DFT results

When K3LaTb2S6 (space group C2/m) is calculated with SCAN+rVV10, the magnetization M is 1.00 Bohr magnetons per atom.
We ran r2SCAN+SOC on cubic VRhSb (space group F-43m) (P = 2.5 GPa) and found that its magnetization M is 0.33 Bohr magnetons per atom.
When ZnCrP2O7 (space group P1) is calculated with HISS, the magnetization M is 0.36 Bohr magnetons per atom.
When Co2MnIn (space group Fm-3m) is calculated with r2SCAN, the magnetization M is 1.47 Bohr magnetons per atom.
When tetragonal Ni8Sn (space group I4/mmm) (+1.5% equibiaxial strain in (001)) is calculated with HSE06 (remark: doubtful: it relaxed to a cell whose proportions differ from the given one's by over 8%), the magnetization M is 0.59 Bohr magnetons per atom.
When LaTi2Ga2 (space group I4/mmm) is calculated with LAK, the magnetization M is 0.47 Bohr magnetons per atom.
We ran rMS-RPBEl on tetragonal Cu2MnSbS4 (space group I-42m) and found that its magnetization M is 0.52 Bohr magnetons per atom.
We ran optPBE-vdW on V4RhAu3 (space group I4/mmm) (on the lattice of Ta4RhAu3) and found that its magnetization M is 0.00 Bohr magnetons per atom.